{"compound": "Ca2LaZn3", "space_group": "P4/mmm", "system": "(101) slab, 10.3 Å film", "method": "r²SCAN+SOC", "density of electronic states g(E) within roughly 0.2 eV on either side of the Fermi level [states/eV per atom]": 0.850}